r2SCAN predicts that CaBa2C6O6N6 (R-3) has a magnetic moment of 0.0 μB/atom.
r2SCAN predicts that PtLi2Si3 (Cmcm) has a magnetic moment of 0.0 μB/atom.
r²SCAN+rVV10 gives HfSiO4 (I41/amd) a magnetic moment of 0.0 μB/atom.
r2SCAN predicts that Al2SrS4 (I-4) has a magnetic moment of 0.0 μB/atom.
r²SCAN+rVV10 predicts that rhombohedral BaTiO3 (R3m) has a magnetic moment of 0.0 μB/atom.
PBE gives NbYN2 (P63/mmc) a magnetic moment of 0.0 μB/atom.
r²SCAN+rVV10 predicts that Si2O3S (Ima2) has a magnetic moment of 0.0 μB/atom.
r2SCAN predicts that Pd3Y2Ca (P-1) has a magnetic moment of 0.0 μB/atom.
r²SCAN+rVV10 gives SnCl4 (P21/c) a magnetic moment of 0.0 μB/atom.
r2SCAN gives ZnBeO2 (I-42d) a magnetic moment of 0.0 μB/atom.
r²SCAN+rVV10 predicts that Ra2TeF2 (I4/mmm) has a magnetic moment of 0.0 μB/atom.
PBE predicts that Mo2Ti (I4/mmm) has a magnetic moment of 0.0 μB/atom.
r2SCAN predicts that SmPtGe (Pnma) (remark: 4f moments left out) has a magnetic moment of 0.0 μB/atom.
r²SCAN+rVV10 predicts that CaAl2O7B2 (R32) has a magnetic moment of 0.0 μB/atom.
r2SCAN gives PtCaF6 (R-3) a magnetic moment of 0.0 μB/atom.
r2SCAN predicts that IrNpP (I41md) has a magnetic moment of 0.0 μB/atom.